First-principles data

SrPbSn2O6 in P4/mmm | GGA-PBE | bulk modulus 144 GPa
TiGe in F-43m, on the lattice of SnGe | MACE-MPA-0 (machine-learned potential) | bulk modulus 30 GPa
GeSiS4 in I-4 | MACE-MPA-0+D3(BJ) (machine-learned potential) | bulk modulus 32 GPa
HgBe4Te5 in I-4 | PET-OMat-S (machine-learned potential) | bulk modulus 51 GPa
HfTiTe4 in Pc | PET-MAD-S 1.6 (machine-learned potential) | bulk modulus 63 GPa
Fe5Co2Pt2Pd in P4/mmm | PET-OMat-S (machine-learned potential) | bulk modulus 180 GPa
Ta2CSi in R-3m | PET-MAD-S 1.6 (machine-learned potential) | bulk modulus 207 GPa
KPbIClBr in Pmmm | DFT-LDA | bulk modulus 29 GPa
MgCd2SeTe2 in P3m1 | r²SCAN | bulk modulus 43 GPa
wurtzite cadmium sulphide | GGA-PBE | bulk modulus 54 GPa; vs observed: bulk modulus = 59 GPa
tin in Pm-3m | GGA-PBEsol | bulk modulus 55 GPa; vs observed: Sn (I41/amd): bulk modulus = 52.9 GPa
SnGeSi14 in P-42m | GGA-PBEsol | bulk modulus 87 GPa
In2BiSe4 in P4/nnc | SevenNet-l3i5 (machine-learned potential) | bulk modulus 16 GPa
c-hafnia | r2SCAN+rVV10 | bulk modulus 283 GPa; vs observed: HfO2 (PbCl2 type, Pnma): bulk modulus = 340 GPa
Mg5S4Te in I-4m2 | PET-OMat-S (machine-learned potential) | bulk modulus 49 GPa
FePd6Ag in P4/mmm | EAM (force field) | bulk modulus 182 GPa
HfZr2S6 in P-3m1 | MACE-MPA-0 (machine-learned potential) | bulk modulus 85 GPa
CsLaO2 in P4mm | MACE-MPA-0 (machine-learned potential) (remark: doubtful: it relaxed to a cell whose proportions differ from the given one's by over 8%) | bulk modulus 28 GPa
Ta3NbC4 in Pm-3m | GGA-PBEsol | bulk modulus 339 GPa
alpha-tungsten(VI) oxide in P4/nmm | AM05 | bulk modulus 170 GPa; vs observed: WO3 (P21/c): bulk modulus = 27 GPa
KScSn2O6 in Amm2 | MACE-MPA-0 (machine-learned potential) | bulk modulus 118 GPa
Sn3Ge3Pb4 in Imm2 | GGA-PBE | bulk modulus 33 GPa
BiRuO3 in R3m | MACE-MPA-0 (machine-learned potential) | bulk modulus 117 GPa
CdZn4O5 in I-4m2 | SevenNet-0 (machine-learned potential) | bulk modulus 122 GPa